Calculated properties

Q: What does AM05 give for Si5C3Ge2 (space group Cm) (remark: doubtful: it includes the strain energy of another functional's geometry)?
A: The heat of formation is 0.19 eV atom⁻¹.